Calculated properties

| Formula | System | Functional | Remark | Band center of the second-lowest Ti d-derived conduction-band level relative to E_VBM [eV] | Onset of the second-lowest Ti d-derived conduction-band level above the VBM [eV] | top of the second-lowest Ti d-derived conduction-band level, measured from the valence band maximum [eV] | Second-lowest CB Ti d level occupation [%] | Localisation on Ti of the next-to-lowest Ti d level in the conduction band [%] |
|---|---|---|---|---|---|---|---|---|
| rutile GeO2 (P42/mnm) with Ti on 6.25% of the Ge sites (2.2×10²¹ cm⁻³) | periodic array of neutral dopants, at the undoped r2SCAN lattice, no spin-orbit coupling | TASK on r2SCAN geometries | not checked against measurements | 6.25 | 5.72 | 7.42 | 0.0 | 46 |